{"compound": "clean (0001) surface of ruthenium", "system": "reaction Ti(NMe2)4 → C8H23N4Ti* + H* (by C-H scission; Ti(NMe2)4 = tetrakis(dimethylamido)titanium) at a full inhibitor layer of bis(dimethylamino)dimethylsilane (bound by SiMe2(NMe2)2 → SiC6H17N2* + ½ H2; 1.9 per nm²), less one molecule per cell,, 1.57 nm² periodic slab, gas held at 10 Pa", "method": "transition-state theory on rev-vdW-DF2//r²SCAN+rVV10", "remark": "not checked against measurements; assumes that the H is carried off; with estimated vibrations", "log10(net TOF / s⁻¹) at 150 °C, without competing reactions": -0.8, "log10(net TOF / s⁻¹) at 250 °C, without competing reactions": -1.9, "log10(net TOF / s⁻¹) at 350 °C, without competing reactions": -2.7}
{"compound": "a-Al₂O₃ slab with 7.2 surface OH per nm²", "system": "reaction O-[C6H15Si]* + MoO2Cl2 → O-MoOCl2(O[C6H15Si])* at a full inhibitor layer of butyl(dimethylamino)dimethylsilane (bound by SiMe2(nBu)(NMe2) + H* → SiC6H15* + C2H7N; 2.7 per nm²), 1.11 nm² periodic slab, gas held at 10 Pa", "method": "transition-state theory on optB88-vdW//r²SCAN+rVV10", "remark": "not checked against measurements; a higher saddle may lie on the way; an unconfirmed saddle; one patch of a glass that a learned potential made; the product can fall back, so it assumes a further step that takes 1 s; the slab has a lower form; with estimated vibrations", "log10(net TOF / s⁻¹) at 250 °C, without competing reactions": -9.1, "log10(net TOF / s⁻¹) at 400 °C, without competing reactions": -9.3, "log10(net TOF / s⁻¹) at 550 °C, without competing reactions": -10.2}
{"compound": "SiOCH, modeled as methylated amorphous SiO₂ with 2.8 Si-CH₃ and 1.4 OH per nm²", "system": "reaction [C4H10O3Si]H* + RuO4 → [C4H10O3Si]ORuO2(OH)* at a full inhibitor layer of butyltrihydroxysilane (bound by Si(nBu)(OH)3 → SiC4H11O3* + H*; 2.8 per nm²), 1.45 nm² periodic slab, gas held at 10 Pa", "method": "transition-state theory on ωB97M-V//r²SCAN+rVV10", "remark": "not checked against measurements; an unconfirmed saddle; its electronic state is in doubt; one patch of a glass that a learned potential made; the product can fall back, so it assumes a further step that takes 1 s; the slab may have a lower form; with estimated vibrations", "log10(net TOF / s⁻¹) at 150 °C, without competing reactions": -6.1, "log10(net TOF / s⁻¹) at 250 °C, without competing reactions": -4.8, "log10(net TOF / s⁻¹) at 350 °C, without competing reactions": -3.8}
{"compound": "amorphous Si₃N₄ with 4.3 NH₂ and 4.3 NH per 100 Å² of surface", "system": "reaction N-H* + HfI4 → N-HfI3* + HI at a full inhibitor layer of acetic acid (bound by AcOH + NH2* → C2H3O2* + NH3; 4.3 per nm²), 1.16 nm² periodic slab, gas held at 10 Pa", "method": "transition-state theory on ωB97M-V//r²SCAN+rVV10", "remark": "not checked against measurements; its edge-sharing tetrahedra may be unusually reactive; one patch of a glass that a learned potential made; the slab has a lower form; with estimated vibrations", "log10(net TOF / s⁻¹) at 150 °C, without competing reactions": -7.0, "log10(net TOF / s⁻¹) at 250 °C, without competing reactions": -3.2, "log10(net TOF / s⁻¹) at 350 °C, without competing reactions": -1.9}